Simulation summary

Compound & Theory & Density of states within about 0.2 eV of the Fermi level [states/eV per atom] & Mean Fermi velocity [10⁵ m/s] \\
\hline
B11 TiCu & r²SCAN & 0.558 & 4.041 \\